Computed values

| Formula | Symmetry | Case | Method | Remark | Result |
|---|---|---|---|---|---|
| filled skutterudite LaRu4P12 | - | +1% uniaxial strain along [001], other dimensions held | r²SCAN+D3(BJ)-ATM | - | density of states within about 0.4 eV of the Fermi level 0.207 states/eV per atom; energy relative to the unstrained cell 1.599 meV/atom; uniaxial stress, positive in tension 3.204 GPa |
| Au2PdSn3 | #167 | - | DFT (LDA) | - | density of states within about 0.4 eV of the Fermi level 0.343 states/eV per atom |
| WMoAl10 | #149 | +0.5% uniaxial strain along [1-100] | DFT-PBE | - | density of states within about 0.4 eV of the Fermi level 0.195 states/eV per atom; energy relative to the unstrained cell 0.225 meV/atom; uniaxial stress, positive in tension 1.018 GPa |
| VO2(R) | - | spins ferromagnetic | DFT-PBE | - | density of states within about 0.4 eV of the Fermi level 0.544 states/eV per atom; spin polarisation near the Fermi level 85.22 %; largest spin moment on one atom 0.839 μB |
| TaPI | #187 | - | r²SCAN+rVV10 | - | density of states within about 0.4 eV of the Fermi level 0.546 states/eV per atom |
| TiSn3Se8 | C2/m | -1% biaxial strain in the (100) plane | DFT (LDA) | doubtful | density of states within about 0.4 eV of the Fermi level 0.246 states/eV per atom |
| VAsH | Cmmm | - | DFT-r2SCAN | not the ground state | density of states within about 0.4 eV of the Fermi level 0.451 states/eV per atom; spin polarisation near the Fermi level 22.70 % |
| Hf3NbO8 | #121 | - | DFT-PBE | doubtful | density of states within about 0.4 eV of the Fermi level 0.339 states/eV per atom |
| Hf2CN | #6 | +1.2% shear strain between [001] and [100] | DFT-PBE | - | density of states within about 0.4 eV of the Fermi level 0.224 states/eV per atom; energy relative to the unstrained cell 1.066 meV/atom; shear stress 2.285 GPa |
| CuTi4AlSe8 | #216 | - | DFT (LDA) | - | density of states within about 0.4 eV of the Fermi level 0.636 states/eV per atom; spin polarisation near the Fermi level 17.54 %; largest spin moment on one atom 0.369 μB |
| Al7Ge2Si7 | #156 | - | DFT (LDA) | - | density of states within about 0.4 eV of the Fermi level 0.317 states/eV per atom |
| Mo4S5SeTe2 | #156 | at 2 GPa | rev-vdW-DF2 | - | density of states within about 0.4 eV of the Fermi level 0.103 states/eV per atom |
| Ru2PtAg | #156 | +3% biaxial strain in the (0001) plane | MS2 | - | density of states within about 0.4 eV of the Fermi level 0.749 states/eV per atom |
| HfW2Mo3N6 | #164 | at 6 GPa | DFT-PBE | - | density of states within about 0.4 eV of the Fermi level 0.384 states/eV per atom |
| LiCuHf4S8 | F-43m | - | DFT-PBE | - | density of states within about 0.4 eV of the Fermi level 0.356 states/eV per atom |
| HfZr2NbS8 | #25 | - | DFT-PBEsol | doubtful | density of states within about 0.4 eV of the Fermi level 0.329 states/eV per atom |